Computed values

crystal & symmetry & system & experiment & functional & remark & result \\
\hline
BaSrHf2O6 & P4/mmm & - & - & DFT (LDA) & - & volume 13.7 Å³/atom \\
ordered ReS1.5Se0.5 & P3m1 & - & - & LDA (VWN) & - & density of states within about 0.2 eV of the Fermi level 0.752 states/eV per atom \\
C15 TaV2 & - & - & - & r2SCAN+rVV10 & - & density of states within about 0.2 eV of the Fermi level 1.259 states/eV per atom \\
LiGeNbO5 & Pnma & - & - & DFT-PBE & - & longest distance from O to its first shell of neighbours 1.907 Å \\
ordered Na0.75Li0.25S & P3m1 & -1% biaxial strain in the (0001) plane & - & DFT-PBEsol & - & lattice constant a 4.301 Å; lattice constant c 19.99 Å; density 2.117 g/cm³; mean distance to the nearest neighbour 2.474 Å; shortest distance from Na to its first shell of neighbours 2.709 Å; longest distance from Na to its first shell of neighbours 2.890 Å \\
Mg5S3SeTe & R3m & - & - & DFT-PBE & - & volume 26.4 Å³/atom \\
Rb4CuNiF8 & I4/mcm & - & - & PBE+U & - & largest spin moment on one atom 1.850 μB \\
Sc2Se3 (scandium(III) selenide) & Pnma & +1% biaxial strain in the (100) plane & - & DFT-PBE & doubtful: the gap is so narrow that the bands may be inverted & mean electron mass 0.71 m_e \\
1T-tin diselenide & - & +2% uniaxial strain along [1-100] & unstrained SnSe2 (P-3m1): band gap = 1.02 eV & PBE+D3(BJ) & - & calculated band gap 0.21 eV \\
ZrRh3 & Pm-3m & on the lattice of VRh3 & - & SevenNet-0 (machine-learned potential) & - & lowest optical phonon at the zone centre (negative if imaginary) 135.4 cm⁻¹ \\
Mg2SnGeO6 & R3 & - & - & rigid-ion Morse (force field) & - & elastic constant C44 107.9 GPa; Poisson's ratio (Hill average) 0.276; longitudinal speed of sound in a polycrystal 8.019 km/s; transverse speed of sound in a polycrystal 4.463 km/s; elastic Debye temperature 678.0 K \\
hcp Pt & P63/mmc & - & - & optB86b-vdW & - & density of states within about 0.2 eV of the Fermi level 1.942 states/eV per atom; mean Fermi velocity 3.656 10⁵ m/s \\
HfGeSi2O8 & Pmmm & - & - & DFT-r2SCAN & - & hole mass (harmonic mean over directions) 1.831 m_e \\
NbP (niobium phosphide) & I41md & +1.5% uniaxial strain along [001] & - & PET-MAD-S 1.6 (machine-learned potential) & - & lowest optical phonon at the zone centre (negative if imaginary) 174.2 cm⁻¹ \\
PtAu & R-3m & - & - & optB88-vdW & - & volume 16.8 Å³/atom \\
ordered CdTe0.75S0.25 & Cm & - & - & r2SCAN+rVV10 & - & hole mass (harmonic mean over directions) 0.247 m_e \\
AuAg2Sb & P-6m2 & - & - & DFT-PBEsol & - & volume 19.2 Å³/atom \\
ordered Cd0.5Zn0.5Se & P-4m2 & +3% biaxial strain in the (001) plane, other dimensions held & - & r2SCAN+rVV10 & - & mean electron mass 0.10 m_e \\
Mn4Co4CN & P4/mmm & at 1.5 GPa & - & BLYP & - & net moment 1.41 μB/atom \\
Ba2ZrTiO6 & Pmm2 & +0.5% biaxial strain in the (010) plane & - & rigid-ion Morse (force field) & doubtful & energy relative to the unstrained cell 0.705 meV/atom; mean in-plane stress, positive in tension 1.611 GPa \\
Mg2CdZn5Se8 & R3m & -1% biaxial strain in the (0001) plane & - & DFT-PBEsol & - & hole mass (harmonic mean over directions) 0.425 m_e; energy relative to the unstrained cell 1.526 meV/atom; mean in-plane stress, positive in tension -0.998 GPa \\
TiWRu2 & Pmma & - & - & DFT (LDA) & - & density of states within about 0.2 eV of the Fermi level 0.605 states/eV per atom \\
Cd2Zn3S4Te & R3m & - & - & PW91 & - & calculated band gap 0.00 eV \\
ScAl3O6 & P-3m1 & at 8 GPa & - & DFT-HSE06 & - & calculated band gap 6.05 eV \\